DFT results

We ran PET-MAD-S 1.6 (machine-learned potential) on TiTaAl6 (Cmmm) and found that its energy of formation is -0.41 eV/atom.